r2SCAN gives LaMnSiN (P4/nmm) (-3.6% uniaxial strain along [001]) (remark: doubtful) an element-resolved orbital moment for the most magnetic element of 0.015 μ_B, a strain energy E_s of 13.79 meV per atom and a longitudinal stress in uniaxial tension (+) or compression (−) of -7.768 GPa.